{"compound": "SrEuTcH6 (strontium europium technetium hydride)", "space_group": "F-43m, no. 216", "method": "DFT-r2SCAN", "net magnetic moment μ [μ_B/atom]": 0.67}